DFT (r2SCAN) run on orthorhombic Au₈GaY₂ (Immm, orthorhombic) finished: bandwidth of hyperbolic dispersion = 0.00 eV, mean interband ε″ (800–2500 nm) = 39